Computed values

According to a calculation of masses (PBEsol's bands fitted to HSE06's, with spin-orbit coupling), ZnYAsO (P4/nmm) (carriers: electrons) has a least vertical distance from the electrons' band to the next, near its edge, in HSE06 of 0.10 eV.
At the DFT-HSE06 level, Pd₂RbSe₃ (P-3m1) shows a calculated least direct gap of 1.38 eV.